Computed values

| Formula | Space group | System | Functional | Result |
|---|---|---|---|---|
| Heusler TiRu2Si | - | - | DFT (LDA) | average DOS within approximately ±0.2 eV of the Fermi level 0.036 states/eV per atom |
| CuGaSiSe4 | I-4, #82 | neutral vacancy on the copper sublattice (VCu), 35-atom cell, from the pure elements | r2SCAN+D3(BJ)-ATM | formation enthalpy 0.93 eV |